- BaLaAuTe₃ (P2₁/m, No. 11), neutral missing tellurium atom (VTe) (next to 2 Ba and 3 La), relative to the pure elements, supercell of 24 atoms: hybrid DFT (HSE06) (remark: doubtful: it includes the strain energy of another functional's geometry) energy of formation 4.05 eV
- GeSi₈C (Cm, No. 8), neutral missing carbon atom (VC), relative to the pure elements, supercell of 60 atoms: DFT (LDA) (remark: doubtful: it includes the strain energy of another functional's geometry) energy of formation 0.87 eV
- Sn₃Si₄ (C2/m, No. 12), neutral tin interstitial (Snᵢ), 42-site supercell, μ_Si at the Si-rich limit: DFT (LDA) (remark: doubtful: it includes the strain energy of another functional's geometry) energy of formation 2.35 eV
- Mg3Pt2PdGa3 (P31m), neutral Ga-on-Pt antisite, 27-atom cell, from the pure elements: OFR2 (remark: doubtful: it includes the strain energy of another functional's geometry) energy of formation 1.60 eV
- Au4In3Sn3Sb2 (Cm), neutral Sb vacancy (site 2 of 2), 36-atom cell, from the pure elements: DFT-PBEsol (remark: doubtful) energy of formation 0.06 eV
- Mg₂YAg (Cmcm, No. 63), neutral interstitial boron atom (Bᵢ), relative to the pure elements, supercell of 32 atoms: MACE-MPA-0 (machine-learned potential) energy of formation 1.17 eV
- CoPt6Ni5 (P4/mmm), neutral Ni vacancy (site 2 of 3), 48-atom cell, from the pure elements: r2SCAN+rVV10 (remark: doubtful: it includes the strain energy of another functional's geometry) energy of formation 1.38 eV
- Ge₄SSeTe₂ (R3m, No. 160), neutral germanium-on-selenium antisite defect (GeSe), relative to the pure elements, supercell of 32 atoms: MS1 (remark: doubtful: it includes the strain energy of another functional's geometry) energy of formation 1.31 eV
- ordered SnS₀.₅Se₀.₅ (R3m, No. 160), neutral missing tin atom (VSn) (next to 3 Se), relative to the pure elements, supercell of 28 atoms: r2SCAN+rVV10 energy of formation 1.00 eV
- Ga₆N₂PAs₃ (P1, No. 1), neutral interstitial oxygen atom (Oᵢ), relative to the pure elements, supercell of 24 atoms: BEEF-vdW (remark: doubtful: it includes the strain energy of another functional's geometry) energy of formation -1.31 eV
- Hg₂TeBr₃ (P2₁/c, No. 14), neutral missing mercury atom (VHg) (4-fold site), relative to the pure elements, supercell of 24 atoms: TM (remark: doubtful: it includes the strain energy of another functional's geometry) energy of formation 1.57 eV
- Co₂PdNi₆ (C2/m, No. 12), neutral palladium-on-nickel antisite defect (PdNi) (next to 3 Co and 9 Ni), relative to the pure elements, supercell of 36 atoms: DFT-PBEsol energy of formation 0.25 eV
- InGa₂P₃ (R3, No. 146), neutral indium-on-gallium antisite defect (InGa) (site 1 of 2), relative to the pure elements, supercell of 24 atoms: DFT-PBEsol energy of formation 0.62 eV
- Na₂NiSnO₄ (P2/m, No. 10), neutral sodium-on-nickel antisite defect (NaNi), relative to the pure elements, supercell of 32 atoms: DFT (r2SCAN) energy of formation -0.18 eV
- Zr₆CN₂ (P-31m, No. 162), neutral missing zirconium atom (VZr), relative to the pure elements, supercell of 27 atoms: DFT-PBEsol energy of formation 3.98 eV
- ordered Sr₀.₈Ca₀.₂S (I4/mmm, No. 139), neutral missing sulfur atom (VS) (next to 1 Ca and 5 Sr), relative to the pure elements, supercell of 30 atoms: MACE-MPA-0 (machine-learned potential) energy of formation 4.78 eV
- Zr2N2Te (P-3m1), neutral Te vacancy, 30-atom cell, from the pure elements: PET-MAD-S 1.6 (machine-learned potential) energy of formation 1.90 eV
- VWMoMn (F-43m, No. 216), neutral vanadium-on-manganese antisite defect, relative to the pure elements, supercell of 32 atoms: PET-OMat-S (machine-learned potential) energy of formation -0.17 eV
- InAl₂B₃N₆ (Cm, No. 8), neutral missing nitrogen atom (VN) (site 1 of 6), relative to the pure elements, supercell of 36 atoms: SevenNet-0 (machine-learned potential) energy of formation 2.58 eV
- Hg₄ZnSe₂Te₃ (Imm2, No. 44), neutral missing tellurium atom (VTe) (site 1 of 3), relative to the pure elements, supercell of 30 atoms: hybrid DFT (HSE06) (remark: doubtful: it includes the strain energy of another functional's geometry) energy of formation 1.78 eV
- V₂FeGa (Ama2, No. 40), neutral vanadium-on-gallium antisite defect, relative to the pure elements, supercell of 32 atoms: DFT (r2SCAN) energy of formation 0.80 eV
- BaPd4B (Pnma), neutral Ba vacancy, 24-atom cell, from the pure elements: PET-OMat-S (machine-learned potential) energy of formation 3.07 eV
- MoIr₆Rh (P-6m2, No. 187), neutral rhodium-on-iridium antisite defect (RhIr) (site 1 of 2), relative to the pure elements, supercell of 24 atoms: DFT-PBEsol energy of formation -0.04 eV
- Mg₃ScZr₂ (C2/m, No. 12), neutral missing magnesium atom (VMg) (next to 6 Mg, 4 Sc and 2 Zr), relative to the pure elements, supercell of 36 atoms: hybrid DFT (HSE06) (remark: doubtful: it includes the strain energy of another functional's geometry) energy of formation 1.69 eV
- TaOCl₂Br (C2/m, No. 12), neutral missing bromine atom (VBr), relative to the pure elements, supercell of 30 atoms: MACE-MPA-0+D3(BJ) (machine-learned potential) energy of formation 2.17 eV
- LaCrF6 (Fm-3m), neutral Cu interstitial, 32-atom cell, from the pure elements: r2SCAN+rVV10 energy of formation 3.62 eV
- Mg₃CdZn₄S₈ (Cm, No. 8), neutral interstitial copper atom (Cuᵢ), relative to the pure elements, supercell of 32 atoms: hybrid DFT (HSE06) (remark: doubtful: it includes the strain energy of another functional's geometry) energy of formation 2.69 eV
- Mg₄Ni₅Sn₆ (Cm, No. 8), neutral missing magnesium atom (VMg) (site 4 of 4), relative to the pure elements, supercell of 45 atoms: r2SCAN+rVV10 energy of formation 2.19 eV
- Pd₃Cu₅ (Cmmm, No. 65), neutral missing palladium atom (VPd) (next to 10 Cu and 2 Pd), 32-site supercell, μ_Cu at the Cu-rich limit: MACE-MPA-0 (machine-learned potential) energy of formation 1.19 eV
- Zr₂MoRh (P4/mmm, No. 123), neutral zirconium-on-rhodium antisite defect (ZrRh), relative to the pure elements, supercell of 32 atoms: DFT-PBEsol energy of formation 1.98 eV
- Ru₁₅Rh (Amm2, No. 38), neutral missing ruthenium atom (VRu) (site 1 of 11), 48-site supercell, μ_Ru at the Ru-rich limit: DFT (r2SCAN) energy of formation 2.56 eV
- InGa₂AlSb₄ (Amm2, No. 38), neutral missing antimony atom (VSb) (next to 1 Al, 2 Ga and 1 In), relative to the pure elements, supercell of 32 atoms: DFT (r2SCAN) energy of formation 2.73 eV